First-principles data

r2SCAN run on Na on Mo's site in amorphous MoN, mean over sites (remark: not checked against measurements; a learned potential made the glass; some hops end in hardly any well; only 1 site gave a value; sites were chosen for an easy hop of the host's atom) finished: activation energy of the vacancy hop relative to Mo's own (barrier difference less binding) = -1.93 eV